Simulation summary

formula	symmetry	method	Θ<sub>CW</sub> [K]
TlCrRuO<sub>6</sub> (thallium chromium ruthenium oxide)	P312, No. 149	DFT (r2SCAN)	-230
(NH<sub>4</sub>)<sub>2</sub>Fe(C<sub>2</sub>O<sub>4</sub>)Cl<sub>3</sub>·2H<sub>2</sub>O	P2<sub>1</sub>/m, No. 11	r2SCAN+U+rVV10	-7.3
Co<sub>2</sub>VO<sub>3</sub>(PO<sub>4</sub>)	Cm, No. 8	r2SCAN+U	18
NiSb2O6	P42/mnm	r2SCAN+U	-20